{"compound": "HfO2", "space_group": "Pca21", "system": "Sr on Hf's site next to a vacancy of O, charge +1, spin 1/2, on the O site with 3 Hf at a mean 2.10 Å, about C1 symmetry, nucleus: Hf with 7 O at 2.05 to 2.26 Å, 2.08 Å from the atom with the most spin", "method": "PBEsol on HSE06 geometries", "remark": "this charge is never the stable one; the electron may be partly the host's own; the isotropic part lacks core polarization", "isotropic ¹⁷⁷Hf hyperfine coupling a [MHz]": -16.7, "axial ¹⁷⁷Hf hyperfine coupling b (A∥ = a + 2b) [MHz]": -0.51}